Computed values

1. Fm-3m La(111) on F-43m SiGe(110): r²SCAN+rVV10 with HSE06 band edges (remark: this method failed a lab check: a barrier's change between two metals on one substrate) electron barrier height 0.59 eV, hole barrier height 0.42 eV
2. ZrIr₃(100)/LiF(100) junction: r²SCAN+rVV10 (remark: this method failed a lab check: work of separation) ideal work of separation 0.79 J/m^2
3. amorphous La₀.₇Zr₀.₃O₁.₆₅–Si₃Ge interface: r²SCAN (remark: a learned potential made the glass; this method failed its lab check) insulator density 5.916 g cm⁻³, insulator's high-frequency relative permittivity ε∞ 4.278
4. V₂O₅(001) covered by Au(111): r²SCAN+rVV10 film–substrate separation 2.12 Å
5. P4/nmm PrOI(001) on Fm-3m SrO(100): r²SCAN+rVV10 ideal work of separation 0.25 J/m^2, shortest distance across the interface 3.62 Å, dipole-induced potential shift at the interface -0.02 eV
6. amorphous LaScO₃–GaN interface: r²SCAN with hybrid band edges (remark: a learned potential made the glass; this method failed a lab check: barrier for electrons) electron injection barrier 1.68 eV
7. Si₀.₅Ge₀.₅/Ge(001) heterojunction with an interfacial Ge or Si atom replaced by Tl, 0.78×10¹⁴ per cm²: r²SCAN (remark: the alloy is an ordered stand-in) ΔE_seg (bulk Ge → interface) 0.03 eV, ΔE_seg (Si₀.₅Ge₀.₅ bulk → interface) -0.12 eV
8. Pm-3m RuAl(111) on Pnma CuSbS2(001): r²SCAN+rVV10 shortest distance across the interface 2.23 Å, dipole-induced potential shift at the interface -0.04 eV
9. BaTe(100)/CaO(100) junction: r²SCAN+rVV10 ideal work of separation 0.49 J/m^2, shortest distance across the interface 2.94 Å, dipole-induced potential shift at the interface 0.87 eV
10. crystalline MoWN₂/amorphous HfO₂, with 7 O/nm² at the interface: r²SCAN (remark: a learned potential made the glass) workfunction of the detached gate metal 6.378 eV
11. In₆S₇(101)/As₂Te₃(100) junction: r²SCAN+rVV10 ideal work of separation 0.31 J/m^2, shortest distance across the interface 2.98 Å, dipole-induced potential shift at the interface 0.75 eV
12. RuAl(110) on Sc2O3(110) (bixbyite structure): r²SCAN+rVV10 film–substrate separation 2.16 Å